Simulation summary

r²SCAN+rVV10 run on CsSrH3 (Pm-3m) finished: formation energy from the elements = -0.50 eV atom⁻¹
r²SCAN+rVV10 run on LiBaLuSe3 (Cmcm) finished: formation energy from the elements = -2.09 eV atom⁻¹
r²SCAN+rVV10 run on Ra3SnSe3S (R3m) finished: formation energy from the elements = -1.82 eV atom⁻¹
r²SCAN run on 9R-BaGeO3 (R-3m) finished: formation energy from the elements = -2.41 eV atom⁻¹
r²SCAN+rVV10 run on RbAlAs2 (Fmmm) finished: formation energy from the elements = -0.39 eV atom⁻¹
r²SCAN run on YCo3Ge2 (P6/mmm) finished: formation energy from the elements = -0.35 eV atom⁻¹
optB86b-vdW run on γ-InSe (R3m) finished: formation energy from the elements = -0.48 eV atom⁻¹; vs experiment: formation enthalpy = -118 kJ/mol, or -0.6115 eV/atom (rhombohedral, 298 K)
r²SCAN+rVV10 run on TaNbTe6 (Pm) finished: formation energy from the elements = -0.34 eV atom⁻¹
r²SCAN run on Cs4Cu2PdS6 (C2/m) finished: formation energy from the elements = -0.85 eV atom⁻¹
r²SCAN run on ScMoGaC (P63mc) finished: formation energy from the elements = -0.49 eV atom⁻¹
r²SCAN run on RuBe2 (P-62m) finished: formation energy from the elements = -0.43 eV atom⁻¹
r²SCAN run on Li2TeO4 (Cmmm) finished: formation energy from the elements = -1.61 eV atom⁻¹
r²SCAN run on Mg2TiO4 (R3m) finished: formation energy from the elements = -3.11 eV atom⁻¹; vs experiment: Mg2TiO4 (Fd-3m): formation enthalpy = -2164 kJ/mol (298 K)
HSE run on ordered Cd0.5Zn0.5SiAs2 (P2221) finished: formation energy from the elements = -0.23 eV atom⁻¹
r²SCAN run on Ti2CuN (P63/mmc) finished: formation energy from the elements = -0.99 eV atom⁻¹
r²SCAN run on SbBO4 (I-4) finished: formation energy from the elements = -1.74 eV atom⁻¹